Simulation summary

- interstitial H near the interface of Si$_3$N$_4$ with GaN of either polarity, 0.2 Å into the amorphous Si3N4 from interface 2, the N face, (000-1), of GaN against Si3N4, bonded to 1 N at charge +1, bonded to 1 N at charge -1: HSE06 hybrid DFT (remark: one site in one model; the H stays a proton, with its electrons on the stack's own atoms; its depth differs with its charge) net spin moment (charge state -1) 0.00 μB, length of the H atom's shortest bond, to N (charge state -1) 1.028 Å, intrinsic atomic orbital (IAO) charge of the H atom (charge state -1) 0.33 e